DFT results

Crystal	Symmetry	Theory	Remark	Bulk-to-shear modulus ratio	Longitudinal sound velocity [km s⁻¹]	Transverse sound velocity [km s⁻¹]	Average sound speed v_avg [km s⁻¹]	Debye temperature θ_D [K]	Minimum phonon thermal conductivity [W/mK]
In2Rh6C	Fm-3m	r²SCAN	metallic, and in good metals electrons carry most of the heat	2.57	5.51	2.79	3.13	385	1.1